Calculations on C$_{20}$H$_{34}$N$_{4}$O$_{4}$S$_{2}$ (space group P-1) with r²SCAN+rVV10 yield a number of electrons in occupied 2p states per N atom of 3.8, a mean energy of the filled nitrogen 2p states measured from the valence band edge of -5.32 eV, a number of electrons in occupied 3p states per S atom of 3.9 and a mean energy of the filled sulfur 3p states measured from the valence band edge of -3.79 eV.

Calculations on RhSn$_{4}$ (space group P3$_{1}$21) with r²SCAN yield a number of electrons in occupied 4d states per Rh atom of 8.4, an occupied Rh 4d band center relative to the Fermi level of -2.83 eV, a number of electrons in occupied 5s states per Sn atom of 1.5, an occupied Sn 5s band center relative to the Fermi level of -7.09 eV, a number of electrons in occupied 5p states per Sn atom of 2.4 and an occupied Sn 5p band center relative to the Fermi level of -3.46 eV.

With r²SCAN+rVV10, we obtain for SrBi$_{2}$Cu$_{2}$O$_{4}$Te$_{2}$ (space group I4/mmm) a number of electrons in occupied 6s states per Bi atom of 1.6, an occupied Bi 6s band center relative to the Fermi level of -8.43 eV, a number of electrons in occupied 6p states per Bi atom of 1.6, an occupied Bi 6p band center relative to the Fermi level of -3.26 eV, a number of electrons in occupied 3d states per Cu atom of 9.7 and an occupied Cu 3d band center relative to the Fermi level of -2.78 eV.

With r²SCAN, we obtain for Y$_{2}$CuAl$_{3}$ (space group Cm) a number of electrons in occupied 4d states per Y atom of 2.2, an occupied Y 4d band center relative to the Fermi level of -2.00 eV, a number of electrons in occupied 3d states per Cu atom of 9.7, an occupied Cu 3d band center relative to the Fermi level of -3.24 eV, a number of electrons in occupied 3p states per Al atom of 2.4 and an occupied Al 3p band center relative to the Fermi level of -2.50 eV.

With r²SCAN+rVV10, we obtain for La4YSb5 (space group I4/m) a number of electrons in occupied 5p states per Sb atom of 3.8 and an occupied Sb 5p band center relative to the Fermi level of -1.74 eV.

With r²SCAN+U, we obtain for Zn$_{2}$CoAsO$_{6}$ (space group C2/c) a number of electrons in occupied 4p states per As atom of 1.1, a mean energy of the filled arsenic 4p states measured from the valence band edge of -5.82 eV, a number of electrons in occupied 2p states per O atom of 5.1 and a mean energy of the filled oxygen 2p states measured from the valence band edge of -3.24 eV.

Calculations on Li$_{2}$BaCd$_{2}$Ge$_{2}$ (space group R-3m) with r²SCAN yield a number of electrons in occupied 5p states per Ba atom of 6.0, an occupied Ba 5p band center relative to the Fermi level of -13.72 eV, a number of electrons in occupied 4d states per Cd atom of 10, an occupied Cd 4d band center relative to the Fermi level of -9.12 eV, a number of electrons in occupied 4s states per Ge atom of 1.7 and an occupied Ge 4s band center relative to the Fermi level of -8.07 eV.

Calculations on TlPuTeO$_{6}$ (space group Ima2) with r²SCAN+U yield a number of electrons in occupied 2p states per O atom of 4.8 and a mean energy of the filled oxygen 2p states measured from the valence band edge of -2.43 eV.

With r²SCAN+rVV10, we obtain for V$_{2}$PTe$_{2}$ (space group R-3m) a number of electrons in occupied 3d states per V atom of 4.0, an occupied V 3d band center relative to the Fermi level of -1.90 eV, a number of electrons in occupied 3p states per P atom of 3.8, an occupied P 3p band center relative to the Fermi level of -4.09 eV, a number of electrons in occupied 5s states per Te atom of 1.9 and an occupied Te 5s band center relative to the Fermi level of -11.03 eV.

With r²SCAN+U, we obtain for Y$_{2}$NiMnO$_{6}$ (space group C2/m) a number of electrons in occupied 2p states per O atom of 5.0 and a mean energy of the filled oxygen 2p states measured from the valence band edge of -3.14 eV.

Calculations on SrSi(BO$_{3}$)$_{2}$ (space group R-3) with r²SCAN yield a number of electrons in occupied 3p states per Si atom of 1.0, a mean energy of the filled silicon 3p states measured from the valence band edge of -5.82 eV, a number of electrons in occupied 2p states per B atom of 1.1, a mean energy of the filled boron 2p states measured from the valence band edge of -4.49 eV, a number of electrons in occupied 2p states per O atom of 5.0 and a mean energy of the filled oxygen 2p states measured from the valence band edge of -2.69 eV.

Calculations on Nb5GeB2 (space group I4/mcm) with r²SCAN yield a number of electrons in occupied 2p states per B atom of 2.5 and an occupied B 2p band center relative to the Fermi level of -3.10 eV.

Calculations on Na3CmV2O8 (space group P21/c) with r²SCAN yield a number of electrons in occupied 2p states per O atom of 4.9 and a mean energy of the filled oxygen 2p states measured from the valence band edge of -2.63 eV.

With r²SCAN, we obtain for La5In2 (space group Ibam) a number of electrons in occupied 5p states per In atom of 2.1 and an occupied In 5p band center relative to the Fermi level of -1.32 eV.

With r²SCAN+U, we obtain for Ag$_{3}$NiBr$_{2}$F$_{6}$ (space group C2/m) a number of electrons in occupied 4d states per Ag atom of 9.6, an occupied Ag 4d band center relative to the Fermi level of -2.90 eV, a number of electrons in occupied 3d states per Ni atom of 7.9, an occupied Ni 3d band center relative to the Fermi level of -3.91 eV, a number of electrons in occupied 4p states per Br atom of 5.2 and an occupied Br 4p band center relative to the Fermi level of -2.74 eV.

With r²SCAN, we obtain for YAg$_{6}$Ga$_{2}$ (space group P4/mmm) a number of electrons in occupied 4d states per Y atom of 2.0, an occupied Y 4d band center relative to the Fermi level of -2.12 eV, a number of electrons in occupied 4d states per Ag atom of 9.8, an occupied Ag 4d band center relative to the Fermi level of -4.95 eV, a number of electrons in occupied 4s states per Ga atom of 1.2 and an occupied Ga 4s band center relative to the Fermi level of -7.10 eV.

With r²SCAN, we obtain for Nb2Ni3Ga (space group P63/mmc) a number of electrons in occupied 4d states per Nb atom of 4.3, an occupied Nb 4d band center relative to the Fermi level of -2.29 eV, a number of electrons in occupied 3d states per Ni atom of 8.8, an occupied Ni 3d band center relative to the Fermi level of -2.31 eV, a number of electrons in occupied 4s states per Ga atom of 1.2 and an occupied Ga 4s band center relative to the Fermi level of -7.63 eV.

Calculations on AuVTe$_{4}$ (space group P2$_{1}$/c) with r²SCAN+rVV10 yield a number of electrons in occupied 5d states per Au atom of 9.7, an occupied Au 5d band center relative to the Fermi level of -4.47 eV, a number of electrons in occupied 3d states per V atom of 3.9, an occupied V 3d band center relative to the Fermi level of -1.58 eV, a number of electrons in occupied 5s states per Te atom of 1.9 and an occupied Te 5s band center relative to the Fermi level of -11.84 eV.

With r²SCAN, we obtain for full-Heusler ScPd$_{2}$Sn a number of electrons in occupied 3d states per Sc atom of 1.8, an occupied Sc 3d band center relative to the Fermi level of -2.63 eV, a number of electrons in occupied 4d states per Pd atom of 9.3, an occupied Pd 4d band center relative to the Fermi level of -3.50 eV, a number of electrons in occupied 5s states per Sn atom of 1.3 and an occupied Sn 5s band center relative to the Fermi level of -8.22 eV.

With r²SCAN+rVV10, we obtain for RaSr3Cl8 (space group I4/mmm) a number of electrons in occupied 3p states per Cl atom of 5.8 and a mean energy of the filled chlorine 3p states measured from the valence band edge of -1.16 eV.

Calculations on Ba$_{8}$NiPd$_{2}$ (space group C2/m) with r²SCAN+rVV10 yield a number of electrons in occupied 5p states per Ba atom of 6.0, an occupied Ba 5p band center relative to the Fermi level of -14.31 eV, a number of electrons in occupied 3d states per Ni atom of 9.2, an occupied Ni 3d band center relative to the Fermi level of -1.55 eV, a number of electrons in occupied 4d states per Pd atom of 9.7 and an occupied Pd 4d band center relative to the Fermi level of -2.70 eV.

With r²SCAN, we obtain for CaPtGe2 (space group Cmcm) a number of electrons in occupied 5d states per Pt atom of 9.0, an occupied Pt 5d band center relative to the Fermi level of -4.10 eV, a number of electrons in occupied 4s states per Ge atom of 1.5, an occupied Ge 4s band center relative to the Fermi level of -9.00 eV, a number of electrons in occupied 4p states per Ge atom of 3.1 and an occupied Ge 4p band center relative to the Fermi level of -3.52 eV.

Calculations on ScHfIn$_{6}$ (space group P4/mmm) with r²SCAN yield a number of electrons in occupied 5p states per In atom of 2.1 and an occupied In 5p band center relative to the Fermi level of -3.83 eV.

With r²SCAN+rVV10, we obtain for C$_{16}$H$_{14}$N$_{2}$OS (space group P2$_{1}$) a number of electrons in occupied 2p states per C atom of 2.8, a mean energy of the filled carbon 2p states measured from the valence band edge of -5.32 eV, a number of electrons in occupied 1s states per H atom of 0.7, a mean energy of the filled hydrogen 1s states measured from the valence band edge of -5.62 eV, a number of electrons in occupied 2p states per O atom of 4.6 and a mean energy of the filled oxygen 2p states measured from the valence band edge of -3.96 eV.

With r²SCAN, we obtain for HoCuO3 (space group Pbcm) a number of electrons in occupied 5d states per Ho atom of 1.2, a mean energy of the filled holmium 5d states measured from the valence band edge of -2.94 eV, a number of electrons in occupied 3d states per Cu atom of 9.0, a mean energy of the filled copper 3d states measured from the valence band edge of -3.03 eV, a number of electrons in occupied 2p states per O atom of 4.9 and a mean energy of the filled oxygen 2p states measured from the valence band edge of -2.39 eV.

Calculations on Mn$_{5}$S$_{6}$ (space group P-31c) with r²SCAN yield a number of electrons in occupied 3d states per Mn atom of 5.3, an occupied Mn 3d band center relative to the Fermi level of -3.37 eV, a number of electrons in occupied 3p states per S atom of 4.9 and an occupied S 3p band center relative to the Fermi level of -3.66 eV.

With r²SCAN, we obtain for BiCu$_{3}$Se$_{3}$ (space group R-3) a number of electrons in occupied 6s states per Bi atom of 2.0, a mean energy of the filled bismuth 6s states measured from the valence band edge of -10.94 eV, a number of electrons in occupied 6p states per Bi atom of 2.4, a number of electrons in occupied 3d states per Cu atom of 9.8, a mean energy of the filled copper 3d states measured from the valence band edge of -2.22 eV and a number of electrons in occupied 4p states per Se atom of 4.7.

Calculations on CaLaNi$_{2}$Ga$_{4}$ (space group Amm2) with r²SCAN yield a number of electrons in occupied 5d states per La atom of 2.3, an occupied La 5d band center relative to the Fermi level of -2.29 eV, a number of electrons in occupied 4f states per La atom of 0.2, an occupied La 4f band center relative to the Fermi level of -1.56 eV, a number of electrons in occupied 3d states per Ni atom of 8.9 and an occupied Ni 3d band center relative to the Fermi level of -1.94 eV.

Calculations on Rb2CeCu3F12 (space group R-3m, No. 166) with r²SCAN+U yield a number of electrons in occupied 3d states per Cu atom of 9.1, a mean energy of the filled copper 3d states measured from the valence band edge of -2.63 eV, a number of electrons in occupied 2p states per F atom of 5.6 and a mean energy of the filled fluorine 2p states measured from the valence band edge of -2.76 eV.

Calculations on K$_{2}$Tl$_{3}$InI$_{6}$ (space group C2/m) with r²SCAN+rVV10 yield a number of electrons in occupied 3p states per K atom of 6.0, a mean energy of the filled potassium 3p states measured from the valence band edge of -13.63 eV, a number of electrons in occupied 6s states per Tl atom of 2.0, a mean energy of the filled thallium 6s states measured from the valence band edge of -4.52 eV, a number of electrons in occupied 6p states per Tl atom of 0.9 and a number of electrons in occupied 5s states per In atom of 1.9.

Calculations on CaLaPd$_{2}$ (space group P4/mmm) with r²SCAN yield a number of electrons in occupied 5d states per La atom of 2.2, an occupied La 5d band center relative to the Fermi level of -2.45 eV, a number of electrons in occupied 4f states per La atom of 0.2, an occupied La 4f band center relative to the Fermi level of -2.40 eV, a number of electrons in occupied 4d states per Pd atom of 9.4 and an occupied Pd 4d band center relative to the Fermi level of -3.10 eV.

Calculations on AgMoSbO$_{6}$ (space group P-31c) with r²SCAN yield a number of electrons in occupied 5p states per Sb atom of 1.0, a mean energy of the filled antimony 5p states measured from the valence band edge of -5.96 eV, a number of electrons in occupied 2p states per O atom of 4.9 and a mean energy of the filled oxygen 2p states measured from the valence band edge of -3.79 eV.